Computed values

| Crystal | Space group | System | Functional | Remark | Maximum atom-resolved spin moment [Bohr magnetons] |
|---|---|---|---|---|---|
| RbK2OsO4 | I-4m2 | (100) surface, 6.3 Å thick film | WC | - | 0.556 |
| Co2P2O7 | C2/m | (110) surface, 10.0 Å film | LDA+U | - | 2.655 |
| copper aluminate spinel | - | - | sX-LDA | - | 0.792 |
| Sr2Mn2SnO8 | C2/m | (110) surface, 15.5 Å thick film | DFT-HSE06 | - | 2.752 |
| BaAgVTe3 | P21/m | (010) surface, 8.5 Å thick film | HISS | - | 2.743 |
| strontium magnesium molybdate (Sr2MgMoO6) | P-1 | chlorine incorporated on the oxygen sublattice (site 1 of 3), substituted fraction x = 1/24 | DFT-r2SCAN | - | 0.475 |
| NaTl3Cu4Te2O12 | C2/m | Ag substituting for Cu, 1 in 8 | DFT-PBEsol | not the ground state | 0.575 |
| alumina (Al2O3) | Pbcn | molybdenum incorporated on the aluminum sublattice, 12.5% Mo-doped | DFT-PBEsol | doubtful: differences from other cells or methods may come from unequal k-meshes, smearings or other settings | 1.762 |
| ZnB2CrO6 | R-3 | - | r2SCAN+rVV10 | - | 1.895 |
| SrZrO3 | Pnma | Mo substituting for Zr, 25% Mo | DFT-r2SCAN | doubtful: differences from other cells or methods may come from unequal k-meshes, smearings or other settings | 1.197 |
| AgCu2Cl4 | P-42m | neutral Cu vacancy, 28-atom cell | HSEsol | doubtful: the cells may be in different spin or electronic states, so their differences needn't come from the stated change | 0.632 |
| FrMnBr3 | P63/mmc | (10-10) surface, 6.6 Å thick film | HSE12s | not the ground state | 4.702 |
| Li3Tl12SF14 | P1 | - | PBEsol+D3(BJ) | - | 0.377 |
| L12 Ni3Sn | - | chromium incorporated on the tin sublattice, substituted fraction x = 1/8 | DFT-HSE06 | - | 3.282 |
| Ti2MnS6 | C2/m | - | TASK | - | 3.443 |
| Na2US3 | C2/m | (010) surface, 5.9 Å thick film | HISS | - | 1.851 |
| KCrO2 | P63/mmc | - | DFT-r2SCAN | not the ground state | 2.631 |
| Rb2Sb2Al2O7 | P-3m1 | fluorine incorporated on the oxygen sublattice (5-fold site), substituted fraction x = 1/14 | DFT-PBEsol | doubtful: two programs disagree under PBEsol | 0.079 |
| RbVBr3 | - | thin (10-10)-oriented layer, ~13 Å thick | BEEF-vdW | - | 2.643 |
| CaCr2Se4 | P2/m | - | DFT-r2SCAN | - | 3.091 |
| Rb2ReFCl5 | I4mm | - | DFT-PBEsol | - | 1.522 |
| NaCoF3 | Pnma | (100) surface, 11.2 Å film | DFT-HSE06 | not the ground state | 2.733 |
| CrAuF6 | R-3 | - | DFT-r2SCAN | - | 2.243 |
| barium zirconate (BaZrO3) | I4/mcm | gallium incorporated on the zirconium sublattice, substituted fraction x = 1/6 | DFT-r2SCAN | - | 0.105 |
| Ta2MoCrN4 | P-6m2 | (11-20) surface, 5.7 Å thick film | HSE12s | doubtful: the result may have an error that comes from the set-up or the analysis | 3.075 |
| orthorhombic copper germanate | Pmma | - | TM | not the ground state | 0.670 |
| Co4PtNi8 | C2/m | (100) surface, 11.7 Å thick film | HSE12s | doubtful: the cells may be in different spin or electronic states, so their differences needn't come from the stated change | 2.611 |
| CmCl3 | P63/m | (10-10) surface, 12.7 Å film | DFT-r2SCAN | - | 6.777 |
| LaCu2F6 | C2/m | (110) surface, 11.1 Å thick film | DFT-HSE06 | - | 0.474 |
| Rb2NiCl5 | I4mm | (100) surface, 7.0 Å film | DFT-HSE06 | - | 0.976 |
| CoPt2Cu | R3m | (11-20) surface, 4.0 Å thick film | DFT-PBEsol | - | 2.049 |
| M'-type gadolinium tantalate | - | - | DFT-PBEsol | - | 6.784 |